Simulation summary

NaGaW2O8 [C2/c] (temperature: 900, bands: hse06, carriers: electrons, doping: 19) was studied in strained cells' levels (r2SCAN, without spin-orbit coupling), where its deformation potential Ξ of the conduction band equals 1.5 eV.